Simulation summary

Calculations on the etch step (*O)3Si(OCH3) + H2O(g) → (*O)2Si(OCH3)(OH) + *OH (H2O breaking the Si-O back bond) on α-cristobalite SiO2(101) with 4.9 OCH3 per nm² (1.63 nm² cell) with transition-state theory on HSE06-D3(BJ)//r²SCAN+rVV10 with a ωB97M-V cluster correction (remark: r2SCAN+rVV10 missed its lab check on barriers) yield a base-10 logarithm of the reaction rate in s⁻¹ per unoccupied site, starting from the gaseous reactant at 1 Torr and 25 °C of -22.3, a base-10 logarithm of the reaction rate in s⁻¹ per unoccupied site, starting from the gaseous reactant at 1 Torr and 250 °C of -12.0, a base-10 logarithm of the reaction rate in s⁻¹ per unoccupied site, starting from the gaseous reactant at 1 Torr and 600 °C of -6.4, a log10 of the elementary-step rate constant in s⁻¹ from the adsorbed state at T = 25 °C of -17.5, a log10 of the elementary-step rate constant in s⁻¹ from the adsorbed state at T = 250 °C of -5.0 and a log10 of the elementary-step rate constant in s⁻¹ from the adsorbed state at T = 600 °C of 1.6.